First-principles data

r2SCAN+rVV10 gives rhombohedral Br2 In1 Tl1 (space group R-3m) a net magnetic moment μ of 0.00 Bohr magnetons per atom.